Simulation summary

Crystal	Case	Method	Remark	Initial-state O 1s core-level binding energy shift relative to the O average in the defect-free film [eV]	Defect-induced initial-state shift in the O 1s binding energy of the same atom [eV]
amorphous Ga2O3	O atom (bonded to 3 Ga; 3.09 Å from the defect) (the lower in shift of 2 such) at an O vacancy (charge +2; the missing O was bonded to 3 Ga; nearest metals Ga at 2.6 Å, Ga at 2.8 Å, Ga at 2.8 Å, Ga at 3.0 Å and Ga at 3.2 Å)	DFT (r2SCAN)	not checked against measurements; a learned potential made the glass; without the cell's charged background, about 0.2 eV higher per unit of positive charge; with the core hole its sign may differ	0.41	0.21
amorphous GaZnO_x (Ga/Zn = 1/2)	O atom (bonded to 2 Ga and 1 Zn; 3.09 Å from the defect) at an O vacancy (charge +2; the missing O was bonded to 1 Ga and 2 Zn; nearest metals Zn at 2.5 Å, Zn at 2.5 Å, Ga at 2.9 Å, Ga at 3.1 Å and Ga at 3.4 Å)	DFT (r2SCAN)	not checked against measurements; a learned potential made the glass; includes a lasting rearrangement of the glass; without the cell's charged background, about 0.2 eV higher per unit of positive charge; with the core hole its sign may differ	-0.19	0.03
amorphous In-Ga oxide (In:Ga = 2:1)	O atom (bonded to 3 In and 1 Ga; 3.74 Å from the defect) at an O vacancy (charge 0; the missing O was bonded to 1 In and 2 Ga; nearest metals Ga at 2.0 Å, In at 2.1 Å, Ga at 2.3 Å, In at 2.4 Å and In at 3.2 Å)	DFT (r2SCAN)	not checked against measurements; a learned potential made the glass; with the core hole its sign may differ	0.46	-0.03
amorphous GaZnO_x (Ga/Zn = 1/1)	O atom (bonded to 1 Ga and 2 Zn; 2.88 Å from the defect) at an O vacancy holding two H (charge 0; as two H on metals; the missing O was bonded to 2 Ga and 2 Zn; nearest metals Ga at 1.9 Å, Zn at 2.3 Å, Zn at 2.7 Å, Zn at 3.0 Å and Ga at 3.0 Å)	DFT (r2SCAN)	not checked against measurements; a learned potential made the glass; with the core hole its sign may differ	-0.41	-0.19
low-density a-InGaZnO$_{4}$ model with ρ = 4.75 g·cm⁻³	O atom (bonded to 1 Ga and 2 Zn; 3.13 Å from the defect) at interstitial H (charge -1; as H on metal; nearest metals Zn at 1.6 Å, Zn at 1.7 Å, Ga at 3.7 Å, In at 3.8 Å and Zn at 3.9 Å)	DFT (r2SCAN)	not checked against measurements; a learned potential made the glass; usually not the lowest form at this charge; includes a lasting rearrangement of the glass; without the cell's charged background, about 0.2 eV higher per unit of positive charge; with the core hole its sign may differ	-0.29	-0.16
amorphous In-Ga-Zn-O (In:Ga:Zn = 2:1:1)	O atom (bonded to 3 In; 2.65 Å from the defect) at interstitial H (charge -1; as a hydroxyl; nearest metals Ga at 2.3 Å, Zn at 2.5 Å, In at 2.7 Å, In at 2.8 Å and Zn at 2.8 Å)	DFT (r2SCAN)	not checked against measurements; a learned potential made the glass; it may ionize in a larger cell; metals trap two of the electrons, and in HSE06 such forms are almost never as stable as charge +1; includes a lasting rearrangement of the glass; without the cell's charged background, about 0.2 eV higher per unit of positive charge; with the core hole its sign may differ	-0.31	0.15
amorphous In-Ga-Zn-O (In:Ga:Zn = 1:1:4)	O atom (bonded to 1 Ga and 3 Zn; 3.94 Å from the defect) at interstitial H (charge -1; as H on metal; nearest metals Zn at 1.6 Å, Zn at 1.9 Å, Zn at 2.6 Å, Zn at 2.8 Å and Zn at 2.9 Å)	DFT (r2SCAN)	not checked against measurements; a learned potential made the glass; usually not the lowest form at this charge; includes a lasting rearrangement of the glass; without the cell's charged background, about 0.2 eV higher per unit of positive charge; with the core hole its sign may differ	0.41	-0.12
amorphous InGaO_x (In/Ga = 1/1)	O atom (bonded to 1 In and 2 Ga; 3.88 Å from the defect) at interstitial H (charge -1; as H on metal; nearest metals Ga at 1.7 Å, In at 2.0 Å, Ga at 2.7 Å, In at 3.3 Å and In at 3.3 Å)	DFT (r2SCAN)	not checked against measurements; a learned potential made the glass; usually not the lowest form at this charge; without the cell's charged background, about 0.2 eV higher per unit of positive charge; with the core hole its sign may differ	-0.04	-0.29